Task: estimate the HISS result for Rh substituting for Hf in monoclinic HfO$_2$ (spin-polarized, total moment 1 μB at charge state 0 and 0 μB at charge state -1) (remark: the host also self-traps holes; such values missed their lab check).
Answer: vertical emission energy for radiative hole capture at charge state -1 1.28 eV and optical ionization energy (vertical) for hole detrapping from charge 0 3.02 eV

Task: estimate the r²SCAN+rVV10//rev-vdW-DF2 result for MoN_ads on molybdenum (110) (remark: the same calculation in rev-vdW-DF2 missed its lab check).
Answer: formation energy relative to Mo(s), NH$_3$(g) and H$_2$(g) 0.22 eV

Q: What does scalar-relativistic r²SCAN give for an isolated neutral Zn–Ta atom pair (lowest state found, a positive value means Ta is the positive end of the dipole)?
A: The dipole moment function μ(R) at R = 0.8 Å is 3.76 D, the dipole moment function μ(R) at R = 0.9 Å is 1.86 D, the dipole moment function μ(R) at R = 1 Å is 2.17 D, the dipole moment function μ(R) at R = 1.1 Å is 2.34 D, the dipole moment function μ(R) at R = 1.2 Å is 2.40 D and the dipole moment function μ(R) at R = 1.3 Å is 2.40 D.

Task: estimate the HSE06 on r²SCAN geometries result for a Zn atom (neighbours O at 1.94, 1.95, 1.98 and 2.01 Å; nearest metal Ga at 3.15 Å; 2.33 Å from the defect) at interstitial H (charge 0; as H on metal; nearest metals Zn at 1.8 Å, Zn at 2.3 Å, Ga at 2.5 Å, Ga at 2.9 Å and Ga at 3.1 Å) in gallium zinc oxide (amorphous, 5 Ga per 1 Zn) (remark: a learned potential made the glass; this form is never the stable one in HSE06).
Answer: N$_s$↑ − N$_s$↓ in the atom's PAW sphere -0.002 electrons, on-site p spin magnetisation within the PAW radius -0.002 electrons and net spin of d character in the atom's projector augmented-wave sphere 0.007 electrons

Q: What does r²SCAN ΔSCF on r²SCAN+rVV10 geometries give for an N atom (in a molecule with no bond to the surface; bonded to H and 2 Si; accepting an H bond from O, donating an H bond to O) of intact adsorbed SiMe3(NHSiMe3) on amorphous SiO2 with 4.1 OH per nm² (coverage 0.69 per nm²) (remark: its lab check passed, but had no case like this; one small patch, and a learned potential made the glass; the surface is metastable, as it has a lower form)?
A: The N 1s core ionization energy (relative to the vacuum level of the surface with no adsorbate, calibrated using one experimental peak) is 403.24 eV.

Task: estimate the DFT-PBEsol result for polar orthorhombic (Pca21) Hf$_{0.5}$Zr$_{0.5}$O$_2$ with Ge on 6.25% of the cation sites ((001) film, +1% biaxial strain, Hf$_{15}$Zr$_{15}$Ge$_2$O$_{64}$ SQS cell, single domain, axis 1 = long axis, axis 3 ∥ P (fluorite reference)) (remark: not checked against measurements).
Answer: C44 78 GPa, C55 50 GPa and C66 92 GPa

Task: estimate the PBE0-D3(BJ)/SMD//B3LYP-D4 result for OH⁻-mediated Si–O bond scission in the SiO$_2$ model cluster SiF$_3$-OSi(OH)$_2$F in water (associative pathway, 3 additional explicit waters, etchant concentration 1 mol/L) (remark: this method missed its lab check; the vibrations don't confirm a saddle).
Answer: G(TS1) − G(separated reactants) for Si–O formation at 25 °C -23.5 kJ mol⁻¹

Task: estimate the rev-vdW-DF2 result for an ordered monolayer of the carboxylic acid C7H6O2 (R-COOH → RCOO* + ½ H2, R = phenyl) on adsorbate-free Cu(100) surface (2-molecule cell, 4.51 molecules/nm²) (remark: this kind of calculation missed its lab check; such tilts were far too large).
Answer: average chain tilt angle with respect to the surface normal 1 deg

Task: estimate the PBE0-D3(BJ)/SMD//B3LYP-D4 result for neutral aqueous hydrolysis of Si(OH)$_3$–OSi(OH)$_3$ (a cluster mimicking SiO$_2$) at the Si–O bond (in neat water with 4 additional explicit waters, associative route) (remark: this method missed its lab check; in ωB97M-V/SMD it lies below a neighboring minimum, so is no barrier from that side).
Answer: ΔG(separated reactants → TS1) for Si-O formation with 2 H transfers at 25 °C 67.1 kJ mol⁻¹ and Gibbs free energy of TS2 (Si–O bond cleavage with H transfer) relative to the separated reactants at 25 °C 69.8 kJ mol⁻¹

Task: estimate the DFT-r2SCAN result for a Ga atom (neighbours O at 1.84, 1.85, 1.88 and 1.89 Å; nearest metal Ga at 3.06 Å; 2.32 Å from the defect) at interstitial H (charge 0; as H on metal; nearest metals Zn at 2.0 Å, Ga at 2.3 Å, Ga at 2.5 Å, Zn at 2.6 Å and Zn at 2.7 Å) in InGaZnO$_4$ with an amorphous structure (remark: a learned potential made the glass; the structure isn't a minimum in HSE06; this form is never the stable one in HSE06).
Answer: N$_s$↑ − N$_s$↓ in the atom's PAW sphere -0.004 electrons, on-site p spin magnetisation within the PAW radius -0.005 electrons and net spin of d character in the atom's projector augmented-wave sphere 0.001 electrons

Task: estimate the r²SCAN+rVV10 result for a P4mm BaTiO$_3$(001) slab between two RuO$_2$-terminated SrRuO$_3$(001) electrodes held at the same potential (17 cation planes thick, ending in BaO, cubic perovskite SrRuO3 strained to fit the film, abrupt single-domain model, with Ca in place of all the outermost cations at its top interface, polarized toward the top interface, planes counted from the interface that the polarization points away from) (remark: not checked against measurements).
Answer: g(E$_F$) for cation layer 1 0.025 per eV per cation, g(E$_F$) for cation layer 2 0.024 per eV per cation, g(E$_F$) for cation layer 3 0.00094 per eV per cation, g(E$_F$) for cation layer 4 0.00097 per eV per cation, g(E$_F$) for cation layer 5 1.8e-05 per eV per cation and g(E$_F$) for cation layer 6 4.8e-05 per eV per cation

Task: estimate the r²SCAN (VASP) result for Sn on Si's site at the quadruple Shockley stacking fault (4,4) on (0001) in SiC (P6$_3$mc, no. 186) (4H polytype, Zhdanov notation read towards the Si face, charge state 0) (remark: not checked against measurements).
Answer: stacking-fault segregation energy (site closest to the fault plane, bulk h-site reference, negative if favorable) -0.002 eV